DFT results

ωB97X-D3(BJ) run on gaseous MoO2Cl(OiPr)⁺, doublet, cation of: chloro(isopropoxo)dioxomolybdenum (remark: the ion is at best metastable) finished: θ_max(O–Mo–O) = 108 degrees
ωB97X-D3(BJ) run on gaseous MoO2Cl(OH)⁺, doublet, cation of: chloro(hydroxo)dioxomolybdenum finished: θ_max(O–Mo–O) = 112 degrees
ωB97X-D3(BJ) run on gaseous MoO2Cl(OMe)⁻, doublet, anion of: chloro(methoxo)dioxomolybdenum finished: θ_max(O–Mo–O) = 117 degrees